Simulation summary

Calculations on a 4-atom Mo cluster on Si(111), with one CH3 on each top Si atom (lowest form found, unreacted with the surface) with r2SCAN+rVV10 (remark: this method missed its lab check; an atom lies within the surface; includes the cost of raising sunken adatoms to the surface; rests on an intact structure that is metastable against reacting with the surface) yield an energy gain per atom on clustering of isolated adatoms (positive if clustering is favorable) of 0.28 eV and an adatom detachment energy (one atom, final state an isolated adatom) of 1.79 eV.
Calculations on a 6-atom W cluster on TiN(111) terminated by a complete O layer at the positions of the next N layer (lowest form found, unreacted with the surface) with RPBE (remark: the same calculation in r2SCAN+rVV10 missed its lab check; an idealized termination) yield an energy gain per atom on clustering of isolated adatoms (positive if clustering is favorable) of 1.32 eV, an adatom detachment energy (one atom, final state an isolated adatom) of 1.56 eV, an E/atom above the bulk metal of 2.80 eV and a mean adsorption energy per atom relative to free atoms (positive = exothermic) of 4.85 eV.